DFT results

compound; space group; case; functional; remark; result
CaAgAs; P63/mmc; (11-20) surface, 8.8 Å film; GGA-PBEsol; -; ionization potential 4.0 eV
K5SnAs3; P2_1/c, no. 14; neutral native tin interstitial (Sn_i), calculated in a cell of 36 atoms; r²SCAN; -; largest shift of a host atom 1.771 Å
LiMg2Pt; Fm-3m; neutral Pt vacancy, 32-atom cell; GGA-PBEsol; -; density of states within about 0.4 eV of the Fermi level 0.355 states/eV per atom
CeRuPO; P4/nmm, no. 129; (100)-oriented surface, 4.0 Å thick film; GGA-PBEsol; -; "mean distance to the nearest neighbour 2.216 Å; distance between the film's outermost nuclei 2.503 Å; shortest distance between two atoms 2.205 Å"
ordered Sb2S1.5Se0.5Te; Pm, no. 6; sheet, 1L; PBE+D3(BJ); doubtful; cleavage energy 0.4 J/m²
ordered Hg0.6Zn0.4Se0.2Te0.8; Cm, no. 8; -; GGA-PBE; without LO-TO splitting; highest zone-center phonon frequency 170 cm⁻¹
Ga5AlP3As3; Pmm2, no. 25; neutral gallium antisite on the phosphorus site (Ga_P) (site 1 of 3), 24-atom cell, μi = μi(pure element); MACE-MPA-0+D3(BJ) (machine-learned potential); -; formation energy 1.5 eV
VSi2 (vanadium disilicide); -; (0001) film, ~8 Å thick, outermost V replaced by Nb; GGA-PBEsol; -; density of states within about 0.2 eV of the Fermi level 0.756 states/eV per atom
Na2Te (sodium telluride); Fm-3m, no. 225; (110)-oriented surface, 12.9 Å thick film; GGA-PBE; -; ionization potential 4.6 eV
InAlO2; P63/mmc; -; HSE; -; calculated gap between filled and empty levels 0.073 eV
BaTe3 (barium tritelluride); P-42_1m, no. 113; -; PBE+D3; -; calculated band gap 0.7 eV
ordered Ta0.75Nb0.25C; Pm-3m, no. 221; -; optB88-vdW; -; density of states within about 0.4 eV of the Fermi level 0.335 states/eV per atom
TaTi2NbO8; Pmmm; -; MACE-MPA-0 (machine-learned potential); -; elastic Debye temperature 538.5 K
CdHg2Te3; Imm2, no. 44; (010)-oriented surface, 6.9 Å thick film; AM05; -; ionization potential 5.0 eV
delta-Pd2Al3; -; neutral interstitial boron atom (B_i), calculated in a cell of 30 atoms; TPSS; -; density of states within about 0.4 eV of the Fermi level 0.261 states/eV per atom
Ti2PdZn; P4/mmm, no. 123; ε_biaxial = +2%, strain plane (001); GGA-PBEsol; -; density of states within about 0.4 eV of the Fermi level 1.137 states/eV per atom
ordered W0.5Mo0.5O3; P4mm, no. 99; neutral oxygen vacancy (V_O) (next to 1 Mo), 32-atom cell, μi = μi(pure element); GGA-PBEsol; -; formation energy 2.9 eV
InGa2Bi3; I-4m2, no. 119; (100)-oriented surface, 4.6 Å thick film; GGA-PBE; -; ionization potential 4.3 eV
CoAl (cobalt aluminide); C2/m, no. 12; -; GGA-PBE; -; net magnetic moment 0.3 μB per atom
ordered Ga0.8Al0.2P0.6As0.4; Imm2, no. 44; -; GGA-PBE; -; "lattice constant a 3.964 Å; lattice constant b 19.81 Å; lattice constant c 5.594 Å"
InGaS3; R3c, no. 161; (11-20)-oriented surface, 12.9 Å thick film; GGA-PBE; -; surface energy 0.0 J/m²
Ag2Cu2Al; R3m; (11-20) surface, 4.2 Å film; GGA-PBEsol; -; surface energy 1.3 J/m²
ordered Ge0.25Si0.75; C2, no. 5; (100)-oriented surface, 13.5-Å-thick slab passivated with hydrogen; GGA-PBE; -; work function 4.2 eV
ordered In0.8Ga0.2P; Cm, no. 8; neutral phosphorus vacancy (V_P) (site 1 of 5), calculated in a cell of 30 atoms; GGA-PBEsol; doubtful; "net spin moment of the cell 0.104 μB; largest spin moment on one atom 0.014 μB"